Within HISS, Y3Se2 in R-3c is found to have a calculated band gap E$_g$ of 0.0 eV.

a (10$\bar{1}$1)-oriented Pt$_2$Te surface in P6$_3$/mmc (12.6 Å thin film) was studied in r²SCAN+SOC, where its calculated band gap E$_g$ equals 0.0 eV.

Within vdW-DF-cx, a (10$\bar{1}$0)-oriented Ca$_3$GeIn$_3$Pd$_2$ surface in P$\bar{6}$2m (19.7 Å thin film) is found to have a calculated band gap E$_g$ of 0.0 eV.

Within HSE06, CrAg8 in I4/mmm is found to have a calculated band gap E$_g$ of 0.0 eV.

a (010)-oriented As$_2$K surface in C2/m (10.9 Å thin film) was studied in TM, where its calculated band gap E$_g$ equals 0.3 eV.

a (11$\bar{2}$0)-oriented C$_2$GeV$_4$Zn surface in P$\bar{6}$m2 (7.3 Å thin film) was studied in r2SCAN, where its calculated band gap E$_g$ equals 0.0 eV.

a (10$\bar{1}$1)-oriented Ag$_2$SrTe$_2$ surface in P$\bar{3}$m1 (14.2 Å thin film) was studied in PBEsol, where its calculated band gap E$_g$ equals 1.1 eV.

Within HSE06, a (10$\bar{1}$0)-oriented CrPPd surface in P$\bar{6}$2m (10.9 Å thin film) is found to have a calculated band gap E$_g$ of 0.0 eV.

a (110)-oriented CaMgY$_2$ surface in P4/mmm (5.3 Å thin film) was studied in r2SCAN, where its calculated band gap E$_g$ equals 0.0 eV.

Within HSE12s, a (100)-oriented Al$_2$B$_2$CoMn$_2$ surface in Cmmm (4.3 Å thin film) is found to have a calculated band gap E$_g$ of 0.0 eV.

Within PBEsol, AsP$_2$Ta$_3$ in P$\bar{6}$m2 is found to have a calculated band gap E$_g$ of 0.0 eV.

Within HSE12s, Ag8Si in C2/m is found to have a calculated band gap E$_g$ of 0.0 eV.